DFT results

Calculations on Si: the Si(001) surface with 1 As, 2 B and 1 H added, structure 80254e with PBEsol yield an E − E_start of -4.23 eV.